{"compound": "adsorbate-free W(110)", "system": "surface W atom (bonded to 10 W, and to Mo of the adsorbate; level with the adsorbate-free surface's top heavy atom) beside reacted MoF6 (split into F4Mo (on W) and 2 × F (on W)), surface coverage 0.88 nm⁻²", "method": "r2SCAN ΔSCF on r2SCAN+rVV10 geometries", "remark": "its lab check passed, but had no case like this; other products may be lower", "Fermi-referenced W 4f7/2 XPS binding energy calibrated to a single measured peak [eV]": 31.02, "W 4f7/2 relative binding energy (substrate line set to zero) [eV]": -0.37, "initial-state part of BE(W 4f7/2) − BE(substrate W 4f7/2) [eV]": -0.34, "final-state (screening) contribution to the W 4f7/2 binding energy shift from the substrate line [eV]": -0.03}